Simulation summary

At the BEEF-vdW level, the (100) intermetallic LaPtGa3 surface (#107) (10.8 Å thick film) shows an E_vac − EF of 4.16 eV.

According to LDA, the (010) surface of ScZr5N6 (C2/m) (14.5 Å film) has an E_vac − EF of 3.06 eV.

At the vdW-DF level, the (001) intermetallic La3Ag3In surface (#2) (14.6 Å thick film) shows an E_vac − EF of 2.56 eV.

According to r²SCAN, the (11-20) surface of Zr4C2TeSe (P-6m2) (8.7 Å film) has an E_vac − EF of 3.70 eV.